Calculated properties

[r²SCAN + T-matrix and Boltzmann transport] 3C-carborundum (space group #216), O_C defect, net charge +1, 1 unpaired e⁻, 1E20 defects/cc, free-carrier scattering omitted (remark: this method missed its lab check on dopants that give free carriers; the defect's scattering is probably a little low; leaves out scattering by the defect's spin or reorientation): lattice thermal conductivity at 300 K (with only the defect's force-constant change) = 253 W/(m K)
[harmonic transition-state theory on r²SCAN+rVV10//rev-vdW-DF2] SiH3Cl* → SiH3* + Cl* on Mo(110) (remark: the same calculation in rev-vdW-DF2 missed its lab check on barriers; it probably has a faster way to split; the saddle is mainly another motion than the bond's breaking): log10 of the forward rate constant in s⁻¹ (200 °C) = 7.6, log10 of the forward rate constant in s⁻¹ (300 °C) = 8.5, log10 of the forward rate constant in s⁻¹ (400 °C) = 9.0, log10 of the backward rate constant in s⁻¹ (300 °C, per site at unit coverages) = -0.4, log10 of the reaction probability per collision from the gas (300 °C) = 0.0
[r2SCAN] amorphous InGaZnO4, O atom (bonded to 1 In, 1 Ga and 1 Zn; 2.78 Å from the defect) at interstitial H (charge +1; as a hydroxyl; nearest metals Zn at 2.5 Å, Zn at 2.5 Å, In at 2.6 Å, Zn at 2.7 Å and Ga at 3.1 Å) (remark: such values missed their lab check; a learned potential made the glass; includes a lasting rearrangement of the glass): quadrupole coupling C_Q of ¹⁷O = 4.78 MHz, field-gradient asymmetry η = 0.35
[PBEsol on HSE06 geometries] beta-Si3N4 (space group P63/m), Si on N's site, charge +2, spin 1/2, on the N site with 3 Si at a mean 1.73 Å, about C1 symmetry, nucleus: N with 3 Si at 1.71 to 1.74 Å, 2.97 Å from the atom with the most spin: isotropic ¹⁴N hyperfine coupling a = 10.3 MHz, axial ¹⁴N hyperfine coupling b (A∥ = a + 2b) = 3.89 MHz, quadrupole coupling eQVzz/h of ¹⁴N = -1.60 MHz, net spin on the atom (in its Voronoi cell) = 0.077 electrons
[scalar-relativistic ωB97M-V] an isolated pair of neutral La and Hf atoms, lowest electronic state found, relative to the separate atoms (remark: not checked against measurements; lacks spin-orbit coupling, which matters here): interaction energy (1.1 Å apart) = 192.7 eV, interaction energy (1.2 Å apart) = 125.4 eV, interaction energy (1.3 Å apart) = 82.43 eV, interaction energy (1.4 Å apart) = 53.87 eV, interaction energy (1.5 Å apart) = 34.91 eV, interaction energy (1.6 Å apart) = 22.29 eV
[rev-vdW-DF2] reaction Mo((CH3)3CNH)(NH)* → Mo((CH3)3CNH)N* + H* on Mo/N-terminated β-Mo2N(001): N-H distance in the transition state (breaking bond) = 1.50 Å, magnitude of the transition state's imaginary frequency (rigid slab) = 1326 cm-1, net Bader charge on the adsorbate in the transition state = -0.76 e, zero-point correction to the forward barrier = -0.15 eV
[binary-encounter-Bethe (BEB) theory on Hartree-Fock orbitals with an ωB97M-V threshold] gaseous Ru(NH2), name: amidoruthenium (remark: not checked against measurements; Hartree-Fock's electronic state may differ from DFT's): total electron-impact ionization cross section at 50 eV = 9.45 Å², total electron-impact ionization cross section at 70 eV = 9.76 Å², total electron-impact ionization cross section at 100 eV = 9.44 Å², total electron-impact ionization cross section at 200 eV = 7.56 Å², total electron-impact ionization cross section at 500 eV = 4.50 Å², total electron-impact ionization cross section at 1000 eV = 2.75 Å²
[PBEsol] rutile-structured TiO2 with Ti-site co-substitution of 1 Y and 1 P per 8-f.u. supercell, lowest in energy of the arrangements tried, cell shape and volume relaxed, space group P1 (remark: not checked against measurements): lowest zone-center optical phonon (24-atom cell, no LO-TO splitting) = 69 cm-1, highest zone-center optical phonon (24-atom cell, no LO-TO splitting) = 1047 cm-1
[r2SCAN] amorphous In-Zn oxide (In:Zn = 1:3), Zn atom (bonded to 4 O; 3.62 Å from the defect) at an O vacancy (charge +2; the missing O was bonded to 3 In and 1 Zn; nearest metals Zn at 1.7 Å, In at 2.6 Å, In at 2.7 Å, In at 2.8 Å and Zn at 3.2 Å) (remark: not checked against measurements; a learned potential made the glass; includes a lasting rearrangement of the glass; without the cell's charged background, about 0.2 eV higher per unit of positive charge; with the core hole its sign may differ): initial-state Zn 1s binding-energy shift (relative to its element's mean in the defect-free film) = -0.23 eV, initial-state Zn 1s binding-energy shift (relative to the same atom without the defect) = -0.32 eV
[RPBE] theta-tantalum mononitride (space group #187), Mn_Ta defect (remark: not checked against measurements): lowest principal value of the elastic dipole (positive if it expands the crystal) = -9.0 eV, middle principal value of the elastic dipole (positive if it expands the crystal) = -3.0 eV, highest principal value of the elastic dipole (positive if it expands the crystal) = -3.0 eV
[optB88-vdW//rev-vdW-DF2] C6* (ring) → C6* (chain) on Al3Ta(110) (Al-terminated), chain-C6: a chain of bare carbon atoms, ring-C6: a ring of bare carbon atoms (remark: the same calculation in rev-vdW-DF2 missed its lab check; the surface itself rearranges): activation barrier from the adsorbed reactant = 0.93 eV
[optB86b-vdW on r²SCAN geometries] Ta4N3 (space group I4/mmm), Cu on N's site, an ordered alloy, the lowest of the inequivalent sites (remark: not checked against measurements): solution energy (against bulk Cu and N2) = 5.72 eV